Calculated properties

## Ti5Al2 (C2/m)
r2SCAN meta-GGA results
V/N: 17 Å3/atom

## In2TlAl2Sb5 (Imm2)
PET-OMat-S (machine-learned potential) results
minimum optical phonon frequency ω_min at the Γ point (imaginary modes negative): 24.44 cm⁻¹

## Pb2Sn2SeTe3 (R3m)
HSE06 hybrid DFT results
a-axis lattice constant: 4.483 Å
lattice parameter c: 44.32 Å
mass density: 7.193 g cm⁻³
average nearest-neighbor distance: 3.104 Å
distance from selenium to the closest atom in its first coordination shell: 2.977 Å
distance from selenium to the furthest atom in its first coordination sphere: 3.206 Å

## BeO (I4/m)
r2SCAN+D3(BJ) results
remark: without LO-TO splitting
top zone-centre optical mode: 1077 cm⁻¹
experiment: BeO (bromellite, P63mc): highest zone-centre phonon 1097 cm⁻¹ (Raman)

## VBiO5 (C2/c), +1.5% biaxial strain in the (001) plane
DFT (PBEsol) results
ΔE vs. the undeformed cell: 1.709 meV/atom
average of the two in-plane principal stresses (tension taken as positive): 1.151 GPa

## KMgAgTe2 (I-4m2)
PET-OMat-S (machine-learned potential) results
shear modulus (VRH average): 6.35 GPa
Hill-averaged Young's modulus: 17.19 GPa
C11: 45.81 GPa
C12: 6.09 GPa
C13: 9.87 GPa
C33: 35.03 GPa

## CsRbV2N4 (F-43m)
HSE06 hybrid DFT results
theoretical VBM–CBM gap: 1.3 eV

## Cu6SnWSe7S (R3m)
r2SCAN+SOC results
V/N: 22 Å3/atom

## TiW2MoSi8 (Pmmm)
HSE06 hybrid DFT results
theoretical VBM–CBM gap: 0.0 eV

## InAl4P4As (R3m), +2% uniaxial strain along [1-100]
r2SCAN meta-GGA results
V/N: 22 Å3/atom

## CaZnGa2Al (I-4m2), (001) in-plane biaxial strain of -1.5%
DFT (PBEsol) results
minimum optical phonon frequency ω_min at the Γ point (imaginary modes negative): 92.48 cm⁻¹

## W4Cu (I4/mmm)
DFT (PBEsol) results
bulk resistivity at room temperature: 74 μΩ-cm

## SrCa5Ge2O2 (I4/mmm)
DFT (PBEsol) results
θD from the mean sound velocity: 441.8 K

## Mg2ScCu (P4mm)
r2SCAN+SOC results
remark: doubtful
avg. Fermi velocity vF: 6.186 10⁵ m/s

## RbYSTe (R3m), in the unit cell of CsYSTe
PET-MAD-S 1.6 (machine-learned potential) results
minimum optical phonon frequency ω_min at the Γ point (imaginary modes negative): 59.26 cm⁻¹

## K2SrCd2S4 (C2/m)
DFT (PBEsol) results
shear modulus (VRH average): 12.31 GPa
Hill-averaged Young's modulus: 31.86 GPa
highest Gamma-point phonon wavenumber of the calculated cell: 296.7 cm⁻¹
Voigt-Reuss-Hill Poisson ratio ν_VRH: 0.294
vL (polycrystal): 3.429 km s⁻¹
polycrystalline transverse sound velocity: 1.853 km s⁻¹

## AgSi (P21/m)
HSE06 hybrid DFT results
remark: doubtful: it includes the strain energy of another functional's geometry
ΔEf: 0.3 eV/atom

## In3AlP2Sb2 (Pmm2)
GW (G₀W₀@HSE06) results
theoretical VBM–CBM gap: 0.9 eV

## ordered Sn0.25Si0.125Ge0.625 (Cm), (001) in-plane biaxial strain of +2%
GFN1-xTB (tight binding) results
ΔE vs. the undeformed cell: 6.552 meV/atom
average of the two in-plane principal stresses (tension taken as positive): 2.009 GPa

## Ti7VC4 (R3m)
r2SCAN meta-GGA results
remark: doubtful
bulk resistivity at room temperature: 57 μΩ-cm

## Ba2SrHf3O9 (P-3m1)
DSH results
theoretical direct band gap: 6.627 eV

## AlGe (Cmc21)
DFT (PBEsol) results
ΔEf: 0.1 eV/atom

## CdSrBiAsO6 (R3)
PET-MAD-S 1.6 (machine-learned potential) results
minimum optical phonon frequency ω_min at the Γ point (imaginary modes negative): 95.45 cm⁻¹

## Cu2ScAlO4 (R-3m), 2/2 superlattice
DFT (PBEsol) results
κl,avg (300 K): 10.88 W/m·K
lattice contribution to the thermal conductivity normal to the c axis at 300 K: 10.14 W/m·K
c-axis component of the lattice thermal conductivity tensor at 300 K: 12.36 W/m·K
average lattice thermal conductivity of the isotopically pure crystal at 300 K: 10.96 W/m·K